First-principles data

## Zr5HfN6 [No. 8]
PBEsol results
min. Zr–1NN distance: 2.267 Å
d_max from Zr to its first coordination shell: 2.296 Å

## Zr2NbWC4 [C2/m]
r²SCAN results
min. Zr–1NN distance: 2.314 Å
d_max from Zr to its first coordination shell: 2.329 Å

## PdTiZr2Si4 [No. 6]
r²SCAN results
min. Zr–1NN distance: 2.670 Å
d_max from Zr to its first coordination shell: 2.960 Å

## Ti2Zr3N5 [No. 12]
PBE results
min. Zr–1NN distance: 2.218 Å
d_max from Zr to its first coordination shell: 2.303 Å

## HfZrCN [No. 8]
r²SCAN results
min. Zr–1NN distance: 2.292 Å
d_max from Zr to its first coordination shell: 2.334 Å

## HfZrO4 (HZO) [No. 7]
PBEsol results
min. Zr–1NN distance: 2.031 Å
d_max from Zr to its first coordination shell: 2.246 Å

## TiHfZr2O8 [No. 1], +1% biaxial strain in the (100) plane
LDA results
remark: doubtful
min. Zr–1NN distance: 2.039 Å

## Ti3ZrO8 [No. 12]
LDA results
min. Zr–1NN distance: 2.060 Å
d_max from Zr to its first coordination shell: 2.062 Å